Calculated properties

When a bilayer of α-In2Se3-type Ga2Se3 (fourfold side down) in AbBcA CaAbC stacking (stacking order: bottom → top, anions: uppercase) is calculated with r2SCAN+rVV10 (remark: not checked against measurements), the energy relative to AbBcA BcCaB stacking is 3.5 meV per unit cell, the electrostatic potential step (vacuum above minus below) is -2498.8 mV and the electron transfer from the lower layer to the upper is -1.85 ×10¹² cm⁻².
When a bilayer of α-In2Se3-type Ga2S3 (fourfold side down) with its upper layer shifted 7/12 of the cell's long diagonal from AbBcA AbBcA stacking (sites lettered from the bottom, anions in capitals, AbBcA BcCaB is at 1/3) is calculated with r2SCAN+rVV10 (remark: not checked against measurements), the energy relative to AbBcA BcCaB stacking is 8.22 meV per unit cell, the interlayer spacing between the facing atomic planes is 3.232 Å and the electrostatic potential step (vacuum above minus below) is -3155.7 mV.